DFT results

## Ra2OsO4 [#139]
r2SCAN results
nearest-neighbour bond length d(Os–O): 2.04 angstrom
nearest-neighbour bond length d(Ra–O): 2.85 angstrom

## SrCuAu [#187]
r2SCAN results
nearest-neighbour bond length d(Cu–Au): 2.57 angstrom
nearest-neighbour bond length d(Sr–Au): 3.30 angstrom

## Fr2NaSb [P63/mmc]
r2SCAN+rVV10 results
nearest-neighbour bond length d(Na–Sb): 3.33 angstrom
nearest-neighbour bond length d(Fr–Na): 3.94 angstrom

## ZrIrSi [#62]
r2SCAN results
nearest-neighbour bond length d(Ir–Si): 2.44 angstrom
nearest-neighbour bond length d(Zr–Si): 2.81 angstrom

## low-temperature libethenite (basic copper phosphate)
r2SCAN+U results
nearest-neighbour bond length d(H–O): 0.97 angstrom
nearest-neighbour bond length d(P–O): 1.52 angstrom
nearest-neighbour bond length d(Cu–O): 1.93 angstrom

## Rb2UI4F2 [#12]
r2SCAN+U results
nearest-neighbour bond length d(U–F): 2.04 angstrom
nearest-neighbour bond length d(U–I): 3.11 angstrom
nearest-neighbour bond length d(Rb–I): 3.78 angstrom

## Sc3Hg4Cd [R-3m]
r2SCAN results
nearest-neighbour bond length d(Sc–Hg): 2.94 angstrom
nearest-neighbour bond length d(Hg–Cd): 3.04 angstrom

## C6H12N6O9Pb [P-1]
r2SCAN+rVV10 results
nearest-neighbour bond length d(N–H): 1.01 angstrom
nearest-neighbour bond length d(C–H): 1.09 angstrom
nearest-neighbour bond length d(O–N): 1.24 angstrom
nearest-neighbour bond length d(C–O): 1.25 angstrom
nearest-neighbour bond length d(C–N): 1.32 angstrom
nearest-neighbour bond length d(Pb–O): 2.49 angstrom

## Mg2Zn3Si [R-3m]
r2SCAN results
shortest Zn–Zn bond length: 2.55 angstrom
nearest-neighbour bond length d(Zn–Si): 2.62 angstrom
nearest-neighbour bond length d(Mg–Si): 3.01 angstrom

## MgRhAg2 [P4/mmm]
r2SCAN results
shortest Ag–Ag bond length: 2.76 angstrom
nearest-neighbour bond length d(Mg–Rh): 2.76 angstrom

## Cs2BaHgBr6 [P21/c]
r2SCAN+rVV10 results
nearest-neighbour bond length d(Hg–Br): 2.80 angstrom
nearest-neighbour bond length d(Ba–Br): 3.14 angstrom
nearest-neighbour bond length d(Cs–Br): 3.59 angstrom

## La2Ir2Zn [#15]
r2SCAN results
nearest-neighbour bond length d(Ir–Zn): 2.62 angstrom
nearest-neighbour bond length d(La–Ir): 2.94 angstrom

## Rb2KReO4 [#82]
r2SCAN results
nearest-neighbour bond length d(Re–O): 1.82 angstrom
nearest-neighbour bond length d(K–O): 2.68 angstrom
nearest-neighbour bond length d(Rb–O): 2.82 angstrom

## YAu11In [#12]
r2SCAN results
shortest Au–Au bond length: 2.74 angstrom
nearest-neighbour bond length d(Au–In): 2.78 angstrom
nearest-neighbour bond length d(Y–Au): 3.23 angstrom

## KLuGeS4 [#4]
r2SCAN+rVV10 results
nearest-neighbour bond length d(Ge–S): 2.18 angstrom
nearest-neighbour bond length d(Lu–S): 2.73 angstrom
nearest-neighbour bond length d(K–S): 3.14 angstrom

## NbAu8 [#139]
r2SCAN results
nearest-neighbour bond length d(Nb–Au): 2.85 angstrom
shortest Au–Au bond length: 2.86 angstrom

## V5Ru6Ga [Cmmm]
r2SCAN results
nearest-neighbour bond length d(V–Ru): 2.57 angstrom
nearest-neighbour bond length d(Ru–Ga): 2.58 angstrom

## Rb4PaNp3S8 [#166]
r2SCAN+rVV10 results
nearest-neighbour bond length d(Pa–S): 2.78 angstrom
nearest-neighbour bond length d(Np–S): 2.82 angstrom
nearest-neighbour bond length d(Rb–S): 3.30 angstrom

## Sc2SeSBr2 [#25]
r2SCAN+rVV10 results
nearest-neighbour bond length d(Sc–S): 2.58 angstrom
nearest-neighbour bond length d(Sc–Se): 2.62 angstrom
nearest-neighbour bond length d(Sc–Br): 2.64 angstrom

## BiPdPtO6 [P-31c]
r2SCAN results
nearest-neighbour bond length d(Pd–O): 1.99 angstrom
nearest-neighbour bond length d(Pt–O): 1.99 angstrom
nearest-neighbour bond length d(Bi–O): 2.29 angstrom

## Mg3Pd12Cu [#123]
r2SCAN results
nearest-neighbour bond length d(Pd–Cu): 2.71 angstrom
shortest Pd–Pd bond length: 2.71 angstrom
nearest-neighbour bond length d(Mg–Pd): 2.76 angstrom

## MnHf5N6 [#12]
r2SCAN results
nearest-neighbour bond length d(Hf–N): 2.23 angstrom
nearest-neighbour bond length d(Mn–N): 2.26 angstrom

## Ta2V3Ru [#166]
r2SCAN results
nearest-neighbour bond length d(V–Ru): 2.51 angstrom
nearest-neighbour bond length d(Ta–V): 2.93 angstrom

## V4AuC2As [P-6m2]
r2SCAN results
nearest-neighbour bond length d(V–C): 2.01 angstrom
nearest-neighbour bond length d(V–As): 2.51 angstrom
nearest-neighbour bond length d(V–Au): 2.81 angstrom

## PtCrO2 [R-3m]
r2SCAN+U results
nearest-neighbour bond length d(Cr–O): 1.97 angstrom
nearest-neighbour bond length d(Pt–O): 2.01 angstrom

## MnNi5Rh2 [#55]
r2SCAN results
nearest-neighbour bond length d(Ni–Rh): 2.52 angstrom
shortest Ni–Ni bond length: 2.55 angstrom
nearest-neighbour bond length d(Mn–Ni): 2.56 angstrom

## Sr3CrV2O9 [#164]
r2SCAN+U results
nearest-neighbour bond length d(V–O): 1.86 angstrom
nearest-neighbour bond length d(Cr–O): 1.96 angstrom
nearest-neighbour bond length d(Sr–O): 2.71 angstrom

## FeRuIr [Imm2]
r2SCAN results
nearest-neighbour bond length d(Fe–Ru): 2.63 angstrom
nearest-neighbour bond length d(Ru–Ir): 2.63 angstrom

## La2RuSe [P4mm]
r2SCAN+rVV10 results
nearest-neighbour bond length d(La–Ru): 2.34 angstrom
nearest-neighbour bond length d(La–Se): 2.99 angstrom

## LaAm4N5 [#87]
r2SCAN results
nearest-neighbour bond length d(Am–N): 2.39 angstrom
nearest-neighbour bond length d(La–N): 2.54 angstrom

## CsCaYCl6 [P312]
r2SCAN+rVV10 results
nearest-neighbour bond length d(Y–Cl): 2.64 angstrom
nearest-neighbour bond length d(Ca–Cl): 2.73 angstrom
nearest-neighbour bond length d(Cs–Cl): 3.44 angstrom

## NbCo2Cu [#123]
r2SCAN results
nearest-neighbour bond length d(Co–Cu): 2.54 angstrom
nearest-neighbour bond length d(Nb–Co): 2.54 angstrom